Cd5Zn3S7Se (R3m) was studied in Stillinger-Weber (force field), where its G_Hill equals 39.04 GPa, its VRH Young's modulus equals 99.20 GPa, its elastic stiffness constant C11 equals 129.3 GPa, its elastic stiffness constant C12 equals 44.13 GPa, its elastic stiffness constant C13 equals 42.35 GPa and its elastic stiffness constant C33 equals 131.9 GPa.
Within revPBE, lead cadmium sulfide (Pb3CdS4) (Pmmm) is found to have an E_f of -0.46 eV/atom.
Within PBE, Cd2Zn2PbGeO8 (Pmm2) (+3% shear strain between [100] and [010]) is found to have a ΔE vs. the undeformed cell of 1.168 meV atom⁻¹ and a shear stress component of 0.951 GPa.
Within LDA, the Ga-Al-Bi compound GaAlBi2 (P3m1) is found to have an E_f of 0.06 eV/atom.
Within PBEsol, VPdTe2S2 (P2/m) is found to have an E_f of -0.39 eV/atom.
Within PBEsol, high-temperature clinoenstatite (magnesium metasilicate) (-1% uniaxial strain along [010]) is found to have a maximum first-shell Mg–neighbour separation r_max of 2.271 Å and an avg. transverse strain εT of 0.277 %.
Within r²SCAN, Al3As2Sb (P3m1) is found to have an isotropic aggregate VS of 3.189 km s⁻¹ and a Debye characteristic temperature from elastic data of 360.6 K.
CaFCl (P4/nmm) (on the lattice of SrFCl) was studied in PBEsol, where its theoretical energy band gap equals 5.40 eV.
Within PBE, Nb2CN (Imma) is found to have an E_f of -0.83 eV/atom.
lutetium tantalum oxide (Lu3TaO7) (C222_1) was studied in PBEsol, where its mh* (harmonic average over directions) equals 1.701 m_0.
Ga4As3P (P-43m) was studied in PBE, where its lowest optical phonon frequency at Γ (imaginary shown as negative) equals 78.73 cm^-1.
PtNiGeSi (Pmn2_1) (+1.6% biaxial strain in the (100) plane) was studied in PW91, where its electronic density of states near the Fermi level (within about 0.2 eV) equals 0.321 states/eV per atom.
rutile titanium dioxide was studied in PBE, where its bulk elastic modulus equals 207 GPa. Measurements on TiO2 (P42/mnm) find a bulk modulus of 216 GPa (rutile, isothermal).
Within r²SCAN, tantalum tungsten vanadium phosphide (TaWVP3) (Cm) is found to have an electronic density of states near the Fermi level (within about 0.2 eV) of 0.416 states/eV per atom.
Within HSE06@PBE, cubic CsO4Cl (F-43m) (+0.5% uniaxial strain along [110]) is found to have a theoretical direct gap Eg,dir of 7.213 eV.
yttrium lutetium tantalum oxide (YLuTa2O8) (C2) (-2.4% biaxial strain in the (001) plane) was studied in PBE, where its conduction-band effective mass equals 1.48 m_0.